r2SCAN predicts that Föppl-structure LiO (-1% [11-20] uniaxial strain) has an orientation-averaged phonon thermal conductivity at 300 K of 7.529 W/m-K, a lattice thermal conductivity perpendicular to the c axis at 300 K of 8.176 W/m-K and an average κL at 300 K (isotopically pure) of 7.613 W/m-K.
optB86b-vdW gives β-MoB2 a N(E) within ~0.2 eV of EF of 0.317 states/eV per atom.
vdW-DF-cx predicts that solid hydrogen peroxide (HO) (No. 92) (at 8 GPa) (remark: without LO-TO splitting) has a highest phonon wavenumber at q = 0 (without LO–TO splitting) of 2662 cm-1.
SevenNet-l3i5 (machine-learned potential) gives LuInAl2O6 (P-3m1) an atomic volume of 11.3 Å³/atom.